First-principles data

* TaW2S4 in C2/m, monoclinic: RPA@PBEsol (remark: doubtful: it includes the strain energy of another functional's geometry) formation energy from the elements -0.72 eV/atom